First-principles data

## La6N4SO (space group C2/m, No. 12)
HSE06 hybrid DFT results
E_form: -1.80 eV/atom

## Li2ZnSiS4 (space group I-4, No. 82)
HSE06 hybrid DFT results
computed lowest direct bandgap: 4.546 eV

## W2TiSiC4 (space group P3m1), +2% biaxial strain in the (0001) plane
PET-MAD-S 1.6 (machine-learned potential) results
atomic volume: 12.4 Å^3/atom

## Fe2AlSi (space group P4/mmm, No. 123)
r2SCAN meta-GGA results
a-axis lattice constant: 2.778 angstrom
lattice parameter c: 5.579 angstrom
density: 6.432 g/cm^3
avg. NN distance rNN: 2.385 angstrom
average distance from Si to its 8 nearest neighbors: 2.360 angstrom

## Na2InAlSe4 (space group I-4), on the lattice of Ag2InAlSe4
HSE06 hybrid DFT results
computed Eg: 3.33 eV

## KC (space group Immm, No. 71)
PBE0 results
computed lowest direct bandgap: 5.277 eV

## TiSnS3Se (space group Pm, No. 6), pressurized to 8 GPa
r2SCAN+D3(BJ) results
computed Eg: 0.00 eV

## Al6As5Sb (space group P-4m2)
r2SCAN meta-GGA results
a-axis lattice constant: 4.076 angstrom
lattice parameter c: 17.26 angstrom
density: 3.811 g/cm^3
avg. NN distance rNN: 2.484 angstrom
shortest As nearest-neighbour distance: 2.471 angstrom
longest center-to-vertex distance in the As coordination polyhedron: 2.474 angstrom

## NiZn3 (space group I4/mmm)
HISS results
electronic DOS in a window of about ±0.2 eV centered on the Fermi energy: 0.185 states/eV per atom
Fermi velocity averaged over the Fermi surface: 11.38 10⁵ m/s

## BaIr (space group R-3m, No. 166), pressurized to 6 GPa
HSE06 hybrid DFT results
remark: doubtful
spin polarization near EF: -27.08 %

## RbKCa2P2 (space group P4mm, No. 99)
PET-OMat-S (machine-learned potential) results
E_form: -0.79 eV/atom

## PbZn3Te4 (space group P-43m, No. 215)
PET-OMat-S (machine-learned potential) results
E_form: -0.34 eV/atom

## NiGaSn (space group F-43m, No. 216)
WC results
atomic volume: 17.4 Å^3/atom

## CuNiZn2 (space group P4/mmm)
r2SCAN meta-GGA results
room-temperature resistivity: 5.8 μΩ·cm

## SrSnN2 (space group I-42d, No. 122)
SOGGA results
remark: doubtful: the cell is unstable against strain in DFT
C11: 231.5 GPa
C12: 67.16 GPa
C13: 66.74 GPa
C33: 77.93 GPa
C44: 47.59 GPa

## K3PSe3S (space group Cm, No. 8)
DFT (PBEsol) results
remark: without LO-TO splitting
maximum zone-center phonon frequency (no LO-TO splitting): 542 1/cm

## In3AlSbAs3 (space group Pm, No. 6)
MACE-MPA-0 (machine-learned potential) results
atomic volume: 29.4 Å^3/atom

## LuTaN2 (space group P6_3/mmc, No. 194)
HISS results
atomic volume: 11.4 Å^3/atom

## PbO2 (space group Pnnm, No. 58), pressurized to 4.5 GPa
MACE-MPA-0 (machine-learned potential) results
lowest ω_opt(Γ) (< 0 if imaginary): 51.59 1/cm

## Sr2AuO2Cl (space group R-3m, No. 166)
vdW-DF2 results
E_form: -2.48 eV/atom

## Ag2ZnGeTe2Se2 (space group P1, No. 1)
PET-MAD-S 1.6 (machine-learned potential) results
K0: 46 GPa

## MnGa (space group Pm-3m, No. 221)
DFT (PBEsol) results
atomic volume: 12.3 Å^3/atom

## Mg4Zn2S4TeSe (space group Cm, No. 8), [001]–[010] shear strain: +4.5%
M06-HF results
computed Eg: 7.82 eV

## InGa3Sb2As2 (space group R3m, No. 160)
DFT-LDA results
atomic volume: 26.3 Å^3/atom